Simulation summary

hybrid DFT (HSE06) gives BaIn2 [P6/mmm] a B0 of 31 GPa.